{"compound": "VMoO5", "space_group": "Cm", "method": "r2SCAN+U", "⟨V_Bader⟩(V) [Å3]": 7.3, "⟨V_Bader⟩(Mo) [Å3]": 8.9, "⟨V_Bader⟩(O) [Å3]": 13.7}
{"compound": "half-Heusler NiTmSb", "method": "r2SCAN", "⟨V_Bader⟩(Tm) [Å3]": 15.4, "⟨V_Bader⟩(Ni) [Å3]": 16.4, "⟨V_Bader⟩(Sb) [Å3]": 29.1}
{"compound": "CsRbMoS4", "space_group": "P21/m", "method": "r2SCAN+rVV10", "⟨V_Bader⟩(Cs) [Å3]": 37.5, "⟨V_Bader⟩(Rb) [Å3]": 27.0, "⟨V_Bader⟩(Mo) [Å3]": 14.5, "⟨V_Bader⟩(S) [Å3]": 34.9}
{"compound": "AlGaPt₂La", "space_group": "P4/nmm", "method": "r2SCAN", "⟨V_Bader⟩(La) [Å3]": 21.1, "⟨V_Bader⟩(Pt) [Å3]": 27.6, "⟨V_Bader⟩(Ga) [Å3]": 14.7, "⟨V_Bader⟩(Al) [Å3]": 6.7}
{"compound": "C₁₂H₁₂Br₂N₂Zn", "space_group": "P-1", "method": "r2SCAN+rVV10", "⟨V_Bader⟩(N) [Å3]": 13.9, "⟨V_Bader⟩(H) [Å3]": 6.6, "⟨V_Bader⟩(Zn) [Å3]": 12.6, "⟨V_Bader⟩(C) [Å3]": 10.5, "⟨V_Bader⟩(Br) [Å3]": 40.0}
{"compound": "MnNbTi", "space_group": "I4mm", "method": "r2SCAN", "⟨V_Bader⟩(Ti) [Å3]": 11.1, "⟨V_Bader⟩(Nb) [Å3]": 17.7, "⟨V_Bader⟩(Mn) [Å3]": 15.9}
{"compound": "Ti2GaC MAX phase", "space_group": "P63/mmc", "method": "r2SCAN", "⟨V_Bader⟩(Ti) [Å3]": 9.7, "⟨V_Bader⟩(Ga) [Å3]": 22.1, "⟨V_Bader⟩(C) [Å3]": 13.1}
{"compound": "Sr₃GeSe₄", "space_group": "Pmm2", "method": "r2SCAN+rVV10", "⟨V_Bader⟩(Sr) [Å3]": 19.2, "⟨V_Bader⟩(Ge) [Å3]": 22.4, "⟨V_Bader⟩(Se) [Å3]": 38.0}
{"compound": "α-LiIO₃", "method": "r2SCAN", "⟨V_Bader⟩(Li) [Å3]": 3.0, "⟨V_Bader⟩(I) [Å3]": 17.0, "⟨V_Bader⟩(O) [Å3]": 15.6}
{"compound": "ordered BaAgAs₀.₅P₀.₅", "space_group": "P-6m2", "method": "r2SCAN+rVV10", "⟨V_Bader⟩(Ba) [Å3]": 26.4, "⟨V_Bader⟩(Ag) [Å3]": 23.4, "⟨V_Bader⟩(As) [Å3]": 30.2, "⟨V_Bader⟩(P) [Å3]": 29.1}
{"compound": "Ga₂Fe₂Sc₂C", "space_group": "C2/m", "method": "r2SCAN", "⟨V_Bader⟩(Sc) [Å3]": 11.0, "⟨V_Bader⟩(Fe) [Å3]": 13.4, "⟨V_Bader⟩(Ga) [Å3]": 21.1, "⟨V_Bader⟩(C) [Å3]": 13.5}
{"compound": "In₂IrNd", "space_group": "Cmcm", "method": "r2SCAN", "⟨V_Bader⟩(Nd) [Å3]": 20.8, "⟨V_Bader⟩(Ir) [Å3]": 26.0, "⟨V_Bader⟩(In) [Å3]": 22.2}
{"compound": "Pd9PtCu2", "space_group": "P4/mmm", "method": "r2SCAN", "⟨V_Bader⟩(Pd) [Å3]": 14.9, "⟨V_Bader⟩(Pt) [Å3]": 16.8, "⟨V_Bader⟩(Cu) [Å3]": 11.2}
{"compound": "ZrHfCN", "space_group": "R3m", "method": "r2SCAN", "⟨V_Bader⟩(Hf) [Å3]": 11.1, "⟨V_Bader⟩(Zr) [Å3]": 11.4, "⟨V_Bader⟩(C) [Å3]": 13.9, "⟨V_Bader⟩(N) [Å3]": 12.9}
{"compound": "UO2(H2AsO4)2·H2O", "space_group": "C2/c", "method": "r2SCAN+rVV10", "⟨V_Bader⟩(U) [Å3]": 14.4, "⟨V_Bader⟩(H) [Å3]": 1.5, "⟨V_Bader⟩(As) [Å3]": 7.6, "⟨V_Bader⟩(O) [Å3]": 15.4}
{"compound": "Ir₂Ru", "space_group": "P-3m1", "method": "r2SCAN", "⟨V_Bader⟩(Ru) [Å3]": 12.9, "⟨V_Bader⟩(Ir) [Å3]": 14.5}